a 4-atom In cluster on bare ZrN(100) (lowest flat-lying form) was studied in r²SCAN+rVV10, where its minimum In–In distance within the cluster equals 3.23 Å, its distance to the nearest surface N atom equals 2.41 Å, its qB(cluster) equals -0.81 e, its net Hirshfeld spin moment of the cluster equals 0.0 μB and its E_adh, frozen free-cluster reference (positive = bound) equals 7.03 eV.
In_6 on clean TiN(100) (lowest-energy 3D or upright configuration) was studied in r²SCAN+rVV10, where its minimum In–In distance within the cluster equals 2.96 Å, its distance to the nearest surface N atom equals 2.37 Å, its qB(cluster) equals 0.04 e, its net Hirshfeld spin moment of the cluster equals 0.0 μB and its E_adh, frozen free-cluster reference (positive = bound) equals 6.35 eV.
Within r²SCAN+rVV10, In_3 cluster on Si(100)-(2×1) with H on both dimer atoms, one apiece (lowest-energy 3D or upright configuration) is found to have a minimum In–In distance within the cluster of 2.92 Å, a distance to the nearest surface H atom of 2.38 Å, a qB(cluster) of 0.29 e, a net Hirshfeld spin moment of the cluster of 2.3 μB and an E_adh, frozen free-cluster reference (positive = bound) of 0.77 eV.
In_3 cluster on α-cristobalite SiO₂(101) functionalized with F at 4.9 per nm² (lowest-energy 3D or upright configuration) was studied in r²SCAN+rVV10, where its minimum In–In distance within the cluster equals 2.90 Å, its distance to the nearest surface O atom equals 3.49 Å, its qB(cluster) equals 0.13 e, its net Hirshfeld spin moment of the cluster equals 2.9 μB and its E_adh, frozen free-cluster reference (positive = bound) equals 0.39 eV.
Within r²SCAN+rVV10, a 4-atom In cluster on Ru(0001), with a full layer of H in fcc hollows (lowest-energy 3D or upright configuration) is found to have a minimum In–In distance within the cluster of 3.10 Å, a distance to the nearest surface H atom of 2.20 Å, a qB(cluster) of 1.40 e, a net Hirshfeld spin moment of the cluster of 0.0 μB and an E_adh, frozen free-cluster reference (positive = bound) of 5.49 eV.
Within r²SCAN+rVV10, In_3 on clean MgO(100) (lowest-energy 2D structure, lying flat) is found to have a minimum In–In distance within the cluster of 3.00 Å, a distance to the nearest surface O atom of 2.44 Å, a qB(cluster) of -0.13 e, a net Hirshfeld spin moment of the cluster of 0.7 μB and an E_adh, frozen free-cluster reference (positive = bound) of 1.88 eV.
In cluster with 2 atoms on Co(0001) (lowest-energy 2D structure, lying flat) was studied in RPBE, where its minimum In–In distance within the cluster equals 3.25 Å, its distance to the nearest surface Co atom equals 2.75 Å, its qB(cluster) equals 0.58 e, its net Hirshfeld spin moment of the cluster equals 0.2 μB and its E_adh, frozen free-cluster reference (positive = bound) equals 3.66 eV.
Within r²SCAN+rVV10, In_5/Gr (lowest-energy 2D structure, lying flat) is found to have a minimum In–In distance within the cluster of 2.86 Å, a distance to the nearest surface C atom of 3.34 Å, a qB(cluster) of 0.35 e, a net Hirshfeld spin moment of the cluster of 1.2 μB and an E_adh, frozen free-cluster reference (positive = bound) of 0.86 eV.
In cluster with 6 atoms on Al(111) (lowest-energy 3D or upright configuration) was studied in r²SCAN+rVV10, where its minimum In–In distance within the cluster equals 3.05 Å, its distance to the nearest surface Al atom equals 2.80 Å, its net Hirshfeld spin moment of the cluster equals 0.0 μB and its E_adh, frozen free-cluster reference (positive = bound) equals 6.99 eV.